Simulation summary

Compound & Symmetry & Theory & ΔE_hydrolysis (to HCl) [eV per H₂O] \\
\hline
Cs2LiGdCl6 & Fm-3m & r2SCAN+rVV10 & 0.31 \\